Computed values

At the PBEsol+SOC level, a L12 UAl₃(111) slab (4.9 Å film) (remark: not the ground state) shows a γ_surf of 1.66 J m⁻².

At the r²SCAN level, a Ge1 Pt8(001) slab (I4/mmm) (7.9 Å film) shows an electron work function of 5.53 eV.

At the r²SCAN level, a Ba2 O5 Rb1 Ta1(010) slab (Immm) (12.9 Å film) shows an electron affinity χ of 2.41 eV.

At the GGA-PBEsol level, Al1 Co3 Nb1 Ni3 (Amm2) shows a density of states within about 0.4 eV of the Fermi energy of 1.037 states/eV per atom, a spin polarization around the Fermi energy of -33.02 % and a maximum spin magnetic moment on a single atom of 0.837 Bohr magnetons.

According to r²SCAN, Cu3 Pt1 (P6₃/mmc) has an a of 5.220 Å, a cell parameter along the c axis of 4.237 Å, a crystal density of 12.81 g cm⁻³, a ⟨dNN⟩ of 2.574 Å and a closest atom–atom distance of 2.563 Å.

At the LDA level, an iridium-on-titanium substitution in antiferrodistortive SrTiO₃ (1 in 8) (remark: doubtful: it includes the strain energy of another functional's geometry) shows a substitutional energy of 7.65 eV.

According to HSE, Al6 Nb4 Rh1 Ru1 (P-3m1) has a bulk modulus K of 180 GPa.

According to r²SCAN, Co4 Ga1 Se8 (F-43m) has a ΔEf of -0.39 eV per atom.

At the r2SCAN+rVV10 level, a silver-on-iron substitution in R-phase BiFeO₃ (1 in 8) shows a net spin magnetisation per cell of 3 Bohr magnetons and a maximum spin magnetic moment on a single atom of 3.878 Bohr magnetons.

At the HSEsol level, phi-AgIn2 (I4/mcm) (remark: doubtful) shows a density of states within about 0.4 eV of the Fermi energy of 0.306 states/eV per atom.

According to HSE, Ag1 Au2 Ca1 Zn2 (P-3m1) has a density of states within about 0.4 eV of the Fermi energy of 0.325 states/eV per atom.

At the HSE03 level, the (110) surface of Ni2Ge3O8 (C2/m) (14.6 Å film) shows a maximum spin magnetic moment on a single atom of 1.741 Bohr magnetons.